tetragonal GaIrNbRh in I-4m2, tetragonal | DFT (r2SCAN) | average Bader charge of Nb 1.47 e | average Bader charge of Rh -0.66 e | average Bader charge of Ir -1.18 e | average Bader charge of Ga 0.37 e
hexagonal Ca3Ga3PdSn2 in P-62m, hexagonal | DFT (r2SCAN) | average Bader charge of Ca 1.35 e | average Bader charge of Pd -1.05 e | average Bader charge of Ga -0.19 e | average Bader charge of Sn -1.22 e
cubic AgMn7O12 in Im-3, cubic | r2SCAN+U | average Bader charge of Ag 0.73 e | average Bader charge of Mn 1.89 e | average Bader charge of O -1.16 e
orthorhombic AlAsTe in Pca2_1, orthorhombic | DFT (r2SCAN) | average Bader charge of Al 1.96 e | average Bader charge of As -1.23 e | average Bader charge of Te -0.73 e
tetragonal Ce2Re3Si5 in P4/mnc, tetragonal | DFT (r2SCAN) | average Bader charge of Ce 1.44 e | average Bader charge of Re -0.68 e | average Bader charge of Si -0.17 e
orthorhombic Cs2P2Sn in Ibam, orthorhombic | r2SCAN+rVV10 | average Bader charge of Cs 0.75 e | average Bader charge of Sn 0.91 e | average Bader charge of P -1.21 e
CsKAuP in P21/m | r2SCAN+rVV10 | average Bader charge of Cs 0.71 e | average Bader charge of K 0.77 e | average Bader charge of Au -0.49 e | average Bader charge of P -0.98 e
tetragonal La4Mg5Sc in P4/mmm, tetragonal | DFT (r2SCAN) | average Bader charge of La 0.61 e | average Bader charge of Sc 0.80 e | average Bader charge of Mg -0.65 e
NaYTe2 in R-3m | r2SCAN+rVV10 | average Bader charge of Na 0.86 e | average Bader charge of Y 1.88 e | average Bader charge of Te -1.37 e
monoclinic Ce2K3LaSe6 in C2/m, monoclinic | r2SCAN+rVV10 | average Bader charge of K 0.80 e | average Bader charge of La 1.85 e | average Bader charge of Ce 1.82 e | average Bader charge of Se -1.32 e
monoclinic AlLa2Ni6Si in C2/m, monoclinic | DFT (r2SCAN) | average Bader charge of La 1.51 e | average Bader charge of Ni -0.75 e | average Bader charge of Al 1.49 e | average Bader charge of Si 0.00 e
monoclinic ClF2RbSn in Cm, monoclinic | r2SCAN+rVV10 | average Bader charge of Rb 0.88 e | average Bader charge of Sn 1.50 e | average Bader charge of Cl -0.74 e | average Bader charge of F -0.82 e
rhombohedral AlPt4YZn2 in R-3m, rhombohedral | DFT (r2SCAN) | average Bader charge of Y 1.86 e | average Bader charge of Pt -1.28 e | average Bader charge of Zn 0.53 e | average Bader charge of Al 2.21 e
orthorhombic Ba7Ge6 in Pnma, orthorhombic | DFT (r2SCAN) | average Bader charge of Ba 1.16 e | average Bader charge of Ge -1.35 e
monoclinic Ag2In4Sc3 in C2/m, monoclinic | DFT (r2SCAN) | average Bader charge of Sc 1.39 e | average Bader charge of Ag -0.89 e | average Bader charge of In -0.60 e
orthorhombic IrLa2Zn5 in Cmcm, orthorhombic | DFT (r2SCAN) | average Bader charge of La 1.47 e | average Bader charge of Ir -1.57 e | average Bader charge of Zn -0.27 e
tetragonal Ge3Ir4MgY2 in P-4m2, tetragonal | DFT (r2SCAN) | average Bader charge of Y 1.84 e | average Bader charge of Mg 1.58 e | average Bader charge of Ir -1.42 e | average Bader charge of Ge 0.14 e
trigonal AgAl2Ga2Y in P-3m1, trigonal | DFT (r2SCAN) | average Bader charge of Y 1.57 e | average Bader charge of Ag -0.71 e | average Bader charge of Ga -1.56 e | average Bader charge of Al 1.13 e
orthorhombic AsSi in Cmc2_1, orthorhombic | r2SCAN+rVV10 | average Bader charge of Si 0.83 e | average Bader charge of As -0.83 e
tetragonal Ba2CuGe4Zn3 in P-4m2, tetragonal | DFT (r2SCAN) | average Bader charge of Ba 1.23 e | average Bader charge of Cu -0.11 e | average Bader charge of Zn 0.07 e | average Bader charge of Ge -0.64 e
orthorhombic SiTi3 in Cmcm, orthorhombic | DFT (r2SCAN) | average Bader charge of Ti 0.67 e | average Bader charge of Si -2.01 e
Y4PtZn3 in P4/mmm | DFT (r2SCAN) | average Bader charge of Y 1.55 e | average Bader charge of Pt -2.01 e | average Bader charge of Zn -1.40 e
cubic AuCo2Te4 in Fd-3m, cubic | DFT (r2SCAN) | average Bader charge of Co 0.16 e | average Bader charge of Au -0.31 e | average Bader charge of Te 0.00 e
orthorhombic Au2Zn in Cmcm, orthorhombic | DFT (r2SCAN) | average Bader charge of Au -0.33 e | average Bader charge of Zn 0.65 e